When NaAgI6 [P-1] is calculated with GLLB-SC, the conduction-band effective mass is 1.07 mₑ.

We ran MACE-MPA-0 (machine-learned potential) on Ir7In [Fm-3m, cubic] (lattice parameters set to Pt7In values) and found that its Hill shear modulus is 119.9 GPa, its Young's modulus (Voigt–Reuss–Hill average) is 300.9 GPa, its single-crystal elastic constant C11 is 328.6 GPa, its single-crystal elastic constant C12 is 142.6 GPa, its single-crystal elastic constant C44 is 142.1 GPa and its Poisson's ratio from the Hill-averaged bulk and shear moduli is 0.255.

When Fe2Co3PtNi2 [Cmmm, orthorhombic] is calculated with EAM (force field) (remark: without LO-TO splitting), the highest phonon wavenumber at q = 0 (without LO–TO splitting) is 300 cm⁻¹.

When Fe2Ni9As [P4/mmm, tetragonal] is calculated with MGGAC, the total magnetic moment per atom is 1.00 μB per atom.

We ran SOGGA on Mn6CN2 [P-31m, trigonal] and found that its formation energy from the elements is -0.34 eV atom⁻¹.

When Be2Sn2P3As [C2, monoclinic] is calculated with vdW-DF2, the theoretical minimum direct energy gap is 0.928 eV.

We ran DFT (PBEsol) on Cs2IrBr5 [P4/mmm, tetragonal] and found that its total magnetic moment per atom is 0.00 μB per atom.

We ran PET-OMat-S (machine-learned potential) on MgPb3S4 [C2/m, monoclinic] (+2% biaxial strain parallel to (001)) and found that its E_strained − E_unstrained is 5.419 meV atom⁻¹ and its average in-plane stress (σ_xx + σ_yy)/2 (tensile > 0) is 1.717 GPa.

We ran MACE-MPA-0 (machine-learned potential) on MgLaNi2Sn2 [P-3m1, trigonal] and found that its single-crystal elastic constant C44 is 43.26 GPa, its Poisson's ratio from the Hill-averaged bulk and shear moduli is 0.278, its longitudinal wave velocity of the polycrystalline aggregate is 4.286 km s⁻¹, its polycrystalline shear wave velocity is 2.376 km s⁻¹ and its elastic Debye temperature θ_D is 286.3 K.

We ran PBEsol+D3 on C2H9N4Te4P [Cc] and found that its hole effective mass (harmonic mean over directions) is 0.994 mₑ.

We ran PET-OMat-S (machine-learned potential) on CrNbO3 [R-3c] and found that its frequency of the lowest Γ-point optical mode (negative values denote imaginary frequencies) is -101.0 cm⁻¹.

We ran DFT-LDA on AlS [I4/mmm, tetragonal] and found that its volume is 16.9 Å³ per atom.